First-principles data

InGaSc2N4 (R3m)
functional: DFT (PBEsol)
volume: 13.8 Å³/atom